Relaxed structures from a DFT study of these cases:
- N on Si's site with added H near the interface of SiO2 on Si0.75Ge0.25(001) strained to Si
- N on Si's site near the interface of SiO2 on Si0.75Ge0.25(001) strained to Si

They can include metastable forms and reference structures, such as a clean host or a free molecule. Learned potentials proposed many of the starting structures, and made any amorphous part.

A periodic cell (Ge20H6NO69Si112, charge +1), relaxed in r2SCAN:
208
Lattice="10.8886 0 0 0 10.8886 0 0.5327 0.1803 30.2467" pbc="T T T"
O 2.824 8.199 0.176
O 8.334 2.713 0.271
Si 1.666 7.104 0.613
Si 3.944 9.321 0.647
Si 1.29 1.286 0.739
Si 4.426 4.127 0.657
Si 7.261 1.567 0.785
Si 7.468 7.386 0.806
Si 9.164 9.123 0.794
Si 9.449 3.783 0.853
Si 2.824 5.424 1.87
Si 2.836 0.038 1.996
Si 8.332 5.521 2.005
Si 0.122 8.208 2.005
Si 5.582 8.209 1.976
Si 5.699 2.773 2.08
Si 8.304 10.873 2.142
Si 0.046 2.614 2.205
Si 4.227 1.406 3.344
Si 1.507 4.078 3.336
Si 4.196 6.784 3.303
Si 7.014 4.137 3.445
Si 9.712 6.812 3.399
Si 1.505 9.556 3.393
Si 6.861 9.557 3.43
Si 9.619 1.312 3.576
Si 2.884 2.765 4.72
Si 2.888 8.177 4.747
Si 8.307 8.194 4.729
Ge 0.144 5.418 4.781
Ge 5.535 5.443 4.762
Ge 5.52 10.911 4.81
Si 8.321 2.773 4.88
Ge 0.143 10.835 4.86
Ge 1.536 1.409 6.167
Ge 6.934 1.361 6.241
Si 4.191 4.076 6.17
Ge 1.492 6.834 6.195
Ge 6.947 6.839 6.152
Si 4.225 9.51 6.218
Si 9.627 9.49 6.198
Si 9.675 4.131 6.26
Si 2.865 10.883 7.545
Si 0.14 2.744 7.571
Si 5.551 2.749 7.559
Si 2.865 5.448 7.551
Si 8.292 5.526 7.617
Si 5.642 8.18 7.621
Si 10.945 8.181 7.609
Si 8.327 10.829 7.62
Si 4.23 1.347 8.88
Si 9.65 1.383 8.917
Si 1.486 4.11 8.903
Si 6.958 4.077 8.893
Si 4.201 6.838 8.905
Si 1.489 9.525 8.886
Si 9.465 7.021 9.085
Si 7.151 9.351 9.091
Ge 5.596 5.461 10.246
N 8.358 8.225 10.182
Si 2.88 2.73 10.257
Si 8.3 2.746 10.293
Ge 10.935 5.484 10.283
Si 2.849 8.203 10.274
Ge 5.607 10.839 10.281
Ge 10.938 10.803 10.271
Si 9.408 9.286 11.409
Ge 7.059 6.924 11.573
Ge 1.507 1.344 11.661
Ge 6.886 1.422 11.702
Si 4.231 4.076 11.684
Si 9.664 4.06 11.694
Ge 1.52 6.789 11.673
Si 4.158 9.576 11.672
Si 10.853 8.082 12.908
Si 5.595 8.269 12.943
Si 8.198 10.736 12.878
Si 11.041 2.705 13.028
Si 8.365 5.474 13.04
Si 5.522 2.782 13.148
Si 2.915 5.42 13.052
Si 2.845 10.908 13.117
Si 9.613 1.21 14.15
Si 1.367 9.425 14.227
Si 4.317 6.855 14.313
Si 1.556 4.047 14.392
Si 6.961 4.163 14.441
Si 6.88 9.532 14.415
Si 9.644 6.81 14.486
Si 4.167 1.422 14.55
Si 8.366 2.615 15.57
Si 2.797 8.14 15.588
Si 10.892 10.735 15.558
Ge 11.076 5.397 15.786
Ge 5.782 5.737 15.836
Si 8.258 8.219 15.793
Si 3.016 2.973 15.942
Ge 5.558 10.91 15.881
O 1.057 0.886 16.261
Si 10.043 3.581 16.898
Si 3.92 9.586 17.032
Si 7.284 1.182 17.091
Si 4.203 4.609 17.074
Si 1.806 6.581 17.063
Si 9.405 9.768 17.074
Si 0.787 1.994 17.419
O 2.291 2.623 17.426
Ge 6.934 7.191 17.503
O 3.02 5.626 17.607
O 8.364 10.939 17.595
H 2.974 10.513 17.711
H 9.518 3.944 18.224
O 6.807 2.066 18.369
O 5.009 4.019 18.356
O 1.095 7.272 18.351
O 9.965 8.989 18.402
Si 5.299 8.566 18.588
O 11.179 1.211 18.74
Si 6.321 3.432 19.093
O 7.546 4.503 19.143
Si 10.636 7.697 19.134
O 9.606 6.429 19.152
Si 8.027 6.046 19.385
O 5.875 9.88 19.406
O 4.731 7.536 19.737
Si 10.929 1.25 20.341
O 5.867 3.093 20.585
O 11.067 8.152 20.62
O 9.343 1.201 20.718
O 0.699 2.619 20.854
Si 5.63 10.42 20.927
O 0.713 10.788 20.947
O 4.64 0.801 21.015
O 7.784 6.351 20.971
O 3.279 3.006 21.219
Si 4.563 7.671 21.354
Si 4.725 2.358 21.458
O 7.048 10.894 21.507
O 1.594 4.982 21.634
Si 10.945 9.447 21.588
O 3.043 7.275 21.726
Si 8.597 0.256 21.821
Si 1.796 3.362 21.774
O 4.946 9.2 21.752
O 9.361 9.716 21.823
O 5.534 6.671 22.158
Si 7.032 6.125 22.404
Si 2.333 6.084 22.563
O 7.004 4.564 22.854
O 5.224 2.547 22.986
O 0.785 9.166 22.99
O 8.722 0.942 23.269
O 1.532 2.814 23.268
O 3.476 5.259 23.359
O 7.7 6.981 23.605
O 1.339 6.706 23.667
Si 6.221 3.516 23.825
H 1.976 3.216 24.023
Si 0.661 8.08 24.179
O 10.014 7.768 24.486
Si 8.095 1.211 24.727
O 7.223 2.574 24.668
O 5.357 4.377 24.893
Si 3.931 5.125 24.895
Si 8.581 7.235 24.942
O 7.184 10.817 25.166
O 1.36 8.646 25.503
O 2.768 4.204 25.562
O 4.054 6.579 25.575
O 9.334 1.449 25.741
O 8.73 5.83 25.755
O 7.95 8.377 25.913
O 5.432 8.847 25.975
H 2.82 10.621 26.122
Si 6.88 9.57 26.166
O 0.765 2.701 26.407
Si 4.536 7.674 26.669
Si 2.133 9.449 26.674
Si 10.156 2.246 26.874
Si 2.042 3.579 26.863
O 9.355 3.621 27.222
Si 8.97 5.202 27.229
O 3.232 8.406 27.297
O 3.116 2.634 27.615
O 5.288 4.173 27.676
O 6.932 10.197 27.67
O 1.633 4.802 27.831
O 5.393 6.855 27.789
O 1.069 9.953 27.793
O 10.181 6.04 27.941
O 5.382 1.466 28.003
O 10.339 1.2 28.11
O 7.604 5.383 28.071
Si 4.574 2.838 28.276
Si 6.023 5.468 28.346
Si 6.163 0.245 28.74
Si 0.581 5.547 28.799
Si 11.022 10.787 28.811
O 1.376 6.75 29.536
O 9.922 9.779 29.466
H 7.728 7.332 29.615
O 5.111 10.208 29.56
O 7.23 0.935 29.736
O 4.438 3.134 29.87
O 10.922 4.475 29.874
H 2.372 2.446 30.047
O 5.777 5.386 29.96
O 0.986 0.375 30.099

A periodic cell (Ge20H6NO69Si112, charge +1), relaxed in r2SCAN:
208
Lattice="10.8886 0 0 0 10.8886 0 0.5327 0.1803 30.2467" pbc="T T T"
O 2.85 8.231 0.162
O 8.359 2.747 0.26
Si 4.446 4.153 0.638
Si 1.688 7.135 0.591
Si 3.973 9.352 0.629
Si 1.317 1.327 0.709
Si 7.285 1.599 0.766
Si 9.472 3.822 0.84
Si 7.501 7.427 0.788
Si 9.193 9.155 0.785
Si 2.849 5.455 1.849
Si 2.871 0.083 1.963
Si 8.363 5.565 1.988
Si 0.154 8.242 1.989
Si 5.616 8.246 1.957
Si 8.33 0.02 2.127
Si 5.727 2.81 2.062
Si 0.081 2.656 2.179
Si 4.254 1.445 3.328
Si 1.54 4.11 3.324
Si 4.238 6.813 3.27
Si 7.04 4.189 3.413
Si 9.749 6.846 3.389
Si 1.547 9.595 3.355
Si 6.888 9.596 3.422
Si 9.65 1.355 3.543
Si 2.92 2.805 4.716
Ge 5.556 5.471 4.746
Si 2.95 8.225 4.694
Si 8.336 8.226 4.711
Ge 5.553 0.082 4.804
Si 8.364 2.841 4.829
Ge 0.198 5.459 4.775
Ge 0.185 10.88 4.81
Ge 1.602 6.871 6.148
Ge 6.97 6.863 6.126
Si 9.677 9.54 6.144
Ge 1.562 1.435 6.15
Ge 6.969 1.473 6.193
Si 4.224 4.109 6.182
Si 9.705 4.171 6.24
Si 4.263 9.539 6.198
Si 2.914 0.05 7.531
Si 0.153 8.212 7.496
Si 8.363 10.929 7.505
Si 0.196 2.795 7.554
Si 5.598 2.812 7.587
Si 2.931 5.497 7.577
Si 8.332 5.566 7.592
Si 5.684 8.223 7.595
Si 4.283 1.367 8.898
Si 9.628 1.446 8.889
Si 1.507 4.164 8.917
Si 6.996 4.16 8.935
Si 4.293 6.873 8.946
Si 9.538 7.138 8.932
Si 7.272 9.429 8.934
Si 1.555 9.489 8.862
N 8.634 8.508 9.712
Ge 0.372 0.227 10.065
Si 2.965 2.816 10.255
Si 8.298 2.771 10.321
Ge 10.891 5.533 10.255
Si 2.885 8.19 10.305
Ge 5.659 10.791 10.251
Ge 5.722 5.578 10.365
Si 8.752 8.617 11.512
Ge 1.61 1.433 11.714
Ge 6.881 1.394 11.696
Si 4.298 4.14 11.705
Si 9.643 4.091 11.719
Ge 1.504 6.773 11.669
Si 4.205 9.544 11.698
Ge 7.067 6.909 11.983
Si 10.755 8.023 12.847
Si 8.154 10.622 12.807
Si 11.003 2.694 13.036
Si 2.882 5.398 13.076
Si 5.466 8.196 13.127
Si 2.847 10.853 13.131
Si 5.511 2.744 13.162
Si 8.31 5.329 13.223
Si 9.569 1.12 14.099
Si 1.282 9.368 14.195
Si 1.524 4.015 14.412
Si 4.185 6.819 14.446
Si 9.635 6.742 14.536
Si 6.833 9.512 14.465
Si 4.152 1.383 14.563
Si 6.927 4.034 14.562
Si 10.845 10.691 15.545
Si 8.347 2.479 15.603
Si 2.666 8.113 15.665
Ge 11.062 5.348 15.847
Si 8.236 8.175 15.807
Si 2.997 2.939 15.945
Ge 5.744 5.687 15.885
Ge 5.528 10.891 15.936
O 1.022 0.837 16.239
Si 10.011 3.504 16.902
Si 4.178 4.553 17.119
Si 3.856 9.564 17.053
Si 9.39 9.705 17.097
Si 7.279 1.101 17.161
Si 1.77 6.524 17.154
Si 0.768 1.933 17.412
O 2.271 2.562 17.421
Ge 6.897 7.164 17.518
O 3.006 5.576 17.661
O 8.332 10.836 17.669
H 2.955 10.507 17.772
H 9.456 3.852 18.223
O 6.826 2.016 18.426
O 4.973 3.919 18.387
O 9.999 8.928 18.402
O 1.091 7.165 18.48
Si 5.257 8.545 18.593
O 11.178 1.144 18.737
Si 6.306 3.38 19.125
O 7.506 4.478 19.158
O 9.568 6.387 19.176
Si 10.611 7.641 19.189
Si 7.986 6.021 19.398
O 5.822 9.866 19.41
O 4.705 7.511 19.747
Si 10.925 1.21 20.335
O 5.866 3.057 20.626
O 9.337 1.171 20.704
O 10.996 8.118 20.681
O 0.701 2.581 20.84
Si 5.61 10.396 20.939
O 7.744 6.34 20.98
O 0.702 10.752 20.957
O 4.623 0.775 21.06
O 3.273 2.987 21.247
Si 4.536 7.648 21.362
Si 4.715 2.333 21.496
O 7.042 10.861 21.494
O 1.574 4.957 21.626
Si 10.927 9.431 21.629
O 3.011 7.263 21.725
Si 8.58 0.259 21.826
Si 1.779 3.337 21.773
O 4.936 9.17 21.766
O 9.355 9.729 21.901
O 5.496 6.638 22.169
Si 7 6.111 22.413
Si 2.306 6.064 22.554
O 6.995 4.55 22.863
O 5.212 2.532 23.025
O 0.801 9.156 23.016
O 8.679 1.01 23.244
O 1.497 2.799 23.268
O 3.458 5.249 23.349
O 7.657 6.979 23.612
O 1.314 6.676 23.666
Si 6.209 3.516 23.847
H 1.943 3.204 24.019
Si 0.647 8.052 24.185
O 9.989 7.759 24.448
Si 8.094 1.238 24.725
O 7.207 2.591 24.715
O 5.35 4.401 24.896
Si 3.924 5.146 24.882
Si 8.563 7.233 24.93
O 7.207 10.823 25.152
O 4.052 6.609 25.548
O 1.323 8.585 25.537
O 2.766 4.227 25.558
O 9.351 1.469 25.721
O 8.726 5.831 25.743
O 7.954 8.379 25.911
O 5.441 8.872 25.962
H 2.791 10.59 26.035
Si 6.895 9.582 26.155
O 0.778 2.721 26.41
Si 4.545 7.694 26.647
Si 2.126 9.439 26.651
Si 10.166 2.264 26.862
Si 2.057 3.597 26.862
O 9.363 3.635 27.218
Si 8.984 5.217 27.218
O 3.245 8.425 27.285
O 3.139 2.652 27.602
O 5.314 4.191 27.663
O 6.959 10.216 27.656
O 1.66 4.821 27.834
O 5.409 6.871 27.759
O 1.093 9.982 27.781
O 10.205 6.06 27.91
O 5.407 1.487 27.984
O 10.345 1.216 28.096
O 7.627 5.409 28.073
Si 4.598 2.858 28.261
Si 6.042 5.491 28.329
Si 6.192 0.27 28.721
Si 0.601 5.581 28.78
Si 11.043 10.813 28.797
O 1.394 6.789 29.513
O 9.947 9.804 29.456
O 5.142 10.231 29.541
H 7.76 7.37 29.599
O 7.257 0.965 29.717
O 4.466 3.152 29.856
O 10.936 4.518 29.859
O 5.788 5.419 29.942
H 2.384 2.485 30.007
O 1.006 0.409 30.083

A periodic cell (Ge20H6NO69Si112, charge +1), relaxed in r2SCAN:
208
Lattice="10.8886 0 0 0 10.8886 0 0.5327 0.1803 30.2467" pbc="T T T"
O 2.828 8.215 0.174
O 8.336 2.729 0.278
Si 1.674 7.118 0.615
Si 3.953 9.337 0.632
Si 1.304 1.316 0.739
Si 4.433 4.136 0.657
Si 7.264 1.584 0.796
Si 7.505 7.42 0.777
Si 9.191 9.161 0.8
Si 9.453 3.792 0.865
Si 2.828 5.435 1.873
Si 5.613 8.227 1.935
Si 2.855 0.066 1.987
Si 8.347 5.554 1.993
Si 0.141 8.237 2.008
Si 5.71 2.802 2.093
Si 0.055 2.613 2.228
Si 8.317 10.9 2.164
Si 4.228 1.434 3.348
Si 4.246 6.8 3.265
Si 1.499 4.1 3.35
Si 7.026 4.189 3.436
Si 9.725 6.841 3.393
Si 1.529 9.581 3.387
Si 6.856 9.574 3.418
Si 9.609 1.345 3.619
Si 2.884 2.791 4.73
Si 2.987 8.232 4.683
Si 8.286 8.193 4.712
Ge 5.535 0.055 4.802
Ge 0.14 5.456 4.797
Ge 5.546 5.473 4.779
Si 8.342 2.881 4.895
Ge 0.183 10.846 4.889
Ge 1.604 6.858 6.105
Ge 1.531 1.458 6.2
Ge 6.933 1.461 6.179
Si 4.186 4.108 6.183
Ge 6.935 6.881 6.19
Si 4.25 9.546 6.233
Si 9.547 9.511 6.194
Si 9.654 4.248 6.342
Si 0.322 8.396 7.334
Si 8.324 0.093 7.547
Si 2.882 10.924 7.546
Si 0.137 2.826 7.584
Si 5.539 2.767 7.552
Si 2.889 5.495 7.581
Si 8.248 5.643 7.749
Si 5.675 8.255 7.664
Si 4.212 1.401 8.899
Si 9.669 1.447 8.914
Si 6.913 4.077 8.907
Si 1.434 4.21 8.934
Si 4.248 6.858 8.94
Si 1.517 9.568 8.923
Si 7.215 9.551 9.016
Si 8.745 6.955 9.777
N 8.574 8.738 9.879
Si 2.817 2.761 10.263
Si 8.293 2.768 10.302
Ge 5.496 5.346 10.309
Ge 10.834 5.612 10.297
Si 2.868 8.198 10.289
Ge 5.603 10.893 10.269
Ge 10.988 10.895 10.275
Si 9.429 9.44 11.321
Ge 7.098 6.578 11.614
Ge 1.556 1.326 11.675
Ge 6.872 1.448 11.72
Si 4.146 4.021 11.715
Si 9.683 4.036 11.722
Ge 1.495 6.816 11.687
Si 4.234 9.534 11.663
Si 10.785 8.108 12.862
Si 5.69 8.152 12.864
Si 8.203 10.761 12.874
Si 11.072 2.673 13.032
Si 2.885 5.421 13.062
Si 2.876 10.84 13.111
Si 5.489 2.759 13.177
Si 8.323 5.283 13.163
Si 9.604 1.213 14.165
Si 1.34 9.392 14.213
Si 4.331 6.851 14.284
Si 1.549 4.034 14.405
Si 9.614 6.77 14.45
Si 6.892 9.482 14.368
Si 4.159 1.367 14.558
Si 6.93 4.054 14.553
Si 8.362 2.548 15.648
Si 2.786 8.105 15.569
Si 10.884 10.716 15.552
Ge 11.056 5.385 15.782
Ge 5.762 5.718 15.842
Si 8.258 8.182 15.774
Si 3.017 2.939 15.938
Ge 5.569 10.85 15.863
O 1.048 0.86 16.267
Si 10.044 3.568 16.921
Si 3.913 9.547 17.013
Si 7.282 1.106 17.129
Si 4.195 4.578 17.074
Si 1.8 6.547 17.06
Si 9.401 9.719 17.07
Si 0.788 1.976 17.419
O 2.297 2.592 17.425
Ge 6.93 7.168 17.496
O 3.002 5.58 17.61
O 8.345 10.851 17.64
H 2.982 10.491 17.691
H 9.562 3.925 18.265
O 5.006 3.973 18.346
O 6.787 2.002 18.398
O 1.106 7.228 18.363
O 9.984 8.943 18.388
Si 5.292 8.541 18.579
O 11.181 1.198 18.744
Si 6.316 3.391 19.091
O 7.541 4.465 19.13
Si 10.64 7.654 19.134
O 9.604 6.392 19.151
Si 8.022 6.011 19.372
O 5.853 9.862 19.398
O 4.729 7.512 19.735
Si 10.928 1.226 20.34
O 5.862 3.083 20.592
O 11.059 8.12 20.622
O 9.34 1.175 20.712
O 0.694 2.59 20.875
Si 5.622 10.4 20.92
O 0.71 10.759 20.938
O 4.641 0.785 21.023
O 7.776 6.322 20.959
O 3.276 2.986 21.234
Si 4.56 7.651 21.35
Si 4.725 2.342 21.465
O 7.047 10.862 21.498
O 1.59 4.958 21.648
Si 10.943 9.421 21.582
O 3.041 7.252 21.724
O 4.937 9.181 21.748
Si 8.593 0.232 21.814
Si 1.793 3.338 21.787
O 9.361 9.694 21.829
O 5.534 6.658 22.161
Si 7.033 6.11 22.395
Si 2.332 6.065 22.566
O 7.007 4.552 22.853
O 5.228 2.533 22.994
O 0.791 9.147 22.983
O 8.715 0.931 23.258
O 1.536 2.797 23.286
O 3.48 5.248 23.365
O 7.705 6.967 23.598
O 1.343 6.689 23.674
Si 6.225 3.507 23.825
H 1.991 3.2 24.032
Si 0.664 8.067 24.175
O 10.016 7.761 24.483
Si 8.107 1.212 24.719
O 7.233 2.572 24.671
O 5.367 4.37 24.896
Si 3.946 5.128 24.897
Si 8.582 7.23 24.935
O 7.2 10.821 25.175
O 1.359 8.638 25.501
O 2.785 4.217 25.582
O 4.08 6.586 25.57
O 9.356 1.457 25.722
O 8.734 5.832 25.76
O 7.951 8.372 25.909
O 5.438 8.865 25.986
H 2.827 10.614 26.099
Si 6.894 9.574 26.171
O 0.778 2.717 26.411
Si 4.546 7.683 26.667
Si 2.138 9.448 26.66
Si 10.167 2.256 26.861
Si 2.057 3.586 26.875
O 9.357 3.623 27.219
Si 8.975 5.203 27.231
O 3.234 8.405 27.291
O 3.128 2.634 27.626
O 5.289 4.19 27.679
O 6.955 10.201 27.677
O 5.403 6.87 27.793
O 1.081 9.963 27.782
O 1.649 4.802 27.854
O 5.415 1.485 27.997
O 10.188 6.032 27.953
O 10.346 1.211 28.099
O 7.611 5.387 28.079
Si 4.59 2.846 28.276
Si 6.029 5.481 28.349
Si 6.179 0.256 28.737
Si 0.589 5.548 28.811
Si 11.045 10.81 28.799
O 1.374 6.761 29.547
O 9.948 9.814 29.475
O 5.106 10.227 29.542
H 7.783 7.362 29.584
O 7.234 0.932 29.759
O 4.465 3.133 29.873
O 10.94 4.476 29.894
O 5.78 5.402 29.963
O 1.026 0.413 30.071
H 2.38 2.511 30.08

A periodic cell (Ge20H6NO69Si112, net moment 1 μB), relaxed in r2SCAN:
208
Lattice="10.8886 0 0 0 10.8886 0 0.5327 0.1803 30.2467" pbc="T T T"
O 2.847 8.229 0.161
O 8.355 2.746 0.26
Si 4.443 4.152 0.649
Si 1.687 7.134 0.601
Si 3.969 9.35 0.638
Si 1.316 1.325 0.721
Si 7.282 1.598 0.774
Si 9.467 3.819 0.848
Si 7.499 7.426 0.793
Si 9.192 9.154 0.789
Si 2.846 5.453 1.857
Si 2.866 0.079 1.975
Si 8.36 5.564 1.994
Si 0.15 8.241 1.995
Si 5.615 8.246 1.963
Si 8.33 0.018 2.128
Si 5.723 2.806 2.069
Si 0.076 2.653 2.187
Si 4.251 1.443 3.339
Si 1.537 4.109 3.333
Si 4.236 6.813 3.277
Si 7.037 4.186 3.42
Si 9.746 6.846 3.397
Si 1.54 9.593 3.367
Si 6.889 9.597 3.427
Si 9.648 1.352 3.551
Si 2.912 2.798 4.727
Si 2.945 8.222 4.704
Si 8.336 8.228 4.721
Ge 5.555 0.077 4.81
Si 8.36 2.837 4.837
Ge 0.193 5.459 4.784
Ge 5.553 5.469 4.752
Ge 0.181 10.88 4.826
Ge 6.967 6.862 6.132
Ge 1.559 1.434 6.17
Ge 6.968 1.469 6.203
Si 4.218 4.106 6.187
Si 9.708 4.162 6.247
Ge 1.594 6.872 6.159
Si 4.255 9.545 6.203
Si 9.673 9.539 6.163
Si 8.367 0.051 7.526
Si 0.162 8.222 7.518
Si 2.896 10.916 7.548
Si 0.172 2.778 7.574
Si 5.59 2.806 7.591
Si 2.921 5.491 7.583
Si 8.33 5.557 7.59
Si 5.673 8.223 7.594
Si 4.269 1.363 8.895
Si 9.668 1.413 8.925
Si 1.5 4.152 8.917
Si 6.99 4.155 8.936
Si 4.283 6.872 8.947
Si 9.531 7.132 8.926
Si 7.262 9.425 8.928
Si 1.521 9.539 8.895
N 8.611 8.489 9.702
Ge 5.649 10.788 10.248
Si 2.937 2.789 10.266
Si 8.301 2.756 10.303
Ge 10.883 5.526 10.252
Si 2.865 8.199 10.286
Ge 11.041 10.902 10.273
Ge 5.713 5.573 10.366
Si 8.774 8.643 11.499
Ge 1.569 1.396 11.665
Ge 6.88 1.392 11.688
Si 4.282 4.127 11.691
Si 9.635 4.08 11.713
Ge 1.498 6.776 11.659
Si 4.189 9.54 11.692
Ge 7.077 6.922 11.962
Si 10.749 8.022 12.845
Si 8.15 10.62 12.81
Si 11.012 2.682 13.017
Si 2.874 5.394 13.064
Si 5.462 8.195 13.112
Si 2.829 10.866 13.112
Si 5.502 2.739 13.152
Si 8.304 5.329 13.208
Si 9.57 1.124 14.089
Si 1.281 9.371 14.182
Si 1.514 4.012 14.399
Si 4.18 6.819 14.429
Si 6.923 4.032 14.544
Si 9.63 6.739 14.524
Si 6.823 9.513 14.455
Si 4.141 1.377 14.552
Si 10.84 10.688 15.533
Si 8.338 2.476 15.592
Si 2.658 8.109 15.654
Ge 11.054 5.344 15.839
Si 8.228 8.173 15.796
Si 2.989 2.938 15.93
Ge 5.735 5.682 15.868
Ge 5.517 10.887 15.931
O 1.02 0.819 16.249
Si 10.003 3.499 16.892
Si 3.845 9.559 17.047
Si 7.272 1.095 17.148
Si 4.171 4.55 17.102
Si 1.764 6.518 17.14
Si 9.381 9.702 17.079
Si 0.762 1.934 17.4
O 2.264 2.563 17.412
Ge 6.888 7.163 17.502
O 3.002 5.574 17.656
O 8.328 10.833 17.665
H 2.945 10.491 17.782
H 9.465 3.839 18.223
O 6.826 2.01 18.423
O 4.966 3.914 18.375
O 9.995 8.928 18.392
O 1.087 7.158 18.474
Si 5.252 8.539 18.58
O 11.18 1.16 18.741
Si 6.301 3.378 19.108
O 7.5 4.476 19.154
O 9.559 6.386 19.171
Si 10.605 7.638 19.172
Si 7.974 6.024 19.379
O 5.82 9.857 19.408
O 4.703 7.51 19.747
Si 10.917 1.212 20.331
O 5.859 3.059 20.614
O 9.328 1.169 20.702
O 10.99 8.114 20.669
O 0.686 2.577 20.863
Si 5.602 10.393 20.929
O 7.734 6.341 20.97
O 0.691 10.751 20.954
O 4.617 0.775 21.052
O 3.265 2.986 21.241
Si 4.533 7.65 21.358
Si 4.711 2.335 21.481
O 7.03 10.862 21.497
O 1.568 4.954 21.633
Si 10.916 9.426 21.614
O 3.008 7.261 21.726
Si 8.572 0.254 21.819
Si 1.776 3.334 21.778
O 4.924 9.174 21.765
O 9.343 9.721 21.889
O 5.494 6.648 22.176
Si 6.999 6.114 22.403
Si 2.304 6.063 22.555
O 6.991 4.554 22.858
O 5.207 2.535 23.013
O 0.789 9.152 23.004
O 8.678 0.996 23.243
O 1.512 2.802 23.28
O 3.454 5.249 23.351
O 7.666 6.977 23.604
O 1.311 6.677 23.666
Si 6.204 3.516 23.836
H 1.961 3.215 24.024
Si 0.646 8.056 24.18
O 9.99 7.763 24.459
Si 8.091 1.235 24.721
O 7.204 2.588 24.7
O 5.346 4.395 24.891
Si 3.922 5.143 24.883
Si 8.561 7.233 24.929
O 7.202 10.825 25.155
O 4.053 6.606 25.549
O 1.331 8.6 25.522
O 2.763 4.228 25.561
O 9.348 1.473 25.714
O 8.723 5.832 25.742
O 7.946 8.379 25.907
O 5.435 8.871 25.964
H 2.799 10.595 26.046
Si 6.889 9.583 26.16
O 0.775 2.721 26.41
Si 4.543 7.691 26.65
Si 2.125 9.442 26.651
Si 10.163 2.263 26.861
Si 2.053 3.598 26.867
O 9.359 3.635 27.212
Si 8.982 5.218 27.219
O 3.239 8.42 27.282
O 3.138 2.652 27.602
O 5.31 4.191 27.661
O 6.952 10.216 27.658
O 1.655 4.821 27.835
O 5.407 6.869 27.759
O 1.086 9.981 27.773
O 10.204 6.059 27.908
O 5.402 1.486 27.984
O 10.339 1.211 28.089
O 7.623 5.408 28.069
Si 4.596 2.858 28.266
Si 6.038 5.488 28.335
Si 6.186 0.27 28.73
Si 0.597 5.579 28.789
Si 11.04 10.812 28.799
O 1.391 6.787 29.517
O 9.949 9.801 29.454
O 5.135 10.231 29.543
H 7.761 7.371 29.601
O 7.254 0.969 29.716
O 4.464 3.156 29.855
O 10.926 4.512 29.855
O 5.786 5.415 29.943
H 2.389 2.483 30.021
O 1.012 0.415 30.072
